Simulation summary

According to r²SCAN, InAsSSe2 (space group P3m1) has a computed band gap of 0.7 eV.
According to HSE12, TiBi (space group P2_13, #198) has a Poisson's ratio (Hill average) of 0.334, a longitudinal speed of sound in a polycrystal of 3.907 km/s, a transverse speed of sound in a polycrystal of 1.952 km/s and an elastic Debye temperature of 236.4 K.
At the r2SCAN+rVV10 level, CsNiRhCl6 (space group P-31m, #162) shows a volume of 28 Å³ per atom.
At the HSE level, a 2D form of GdI3 shows an ionization potential of 6.4 eV.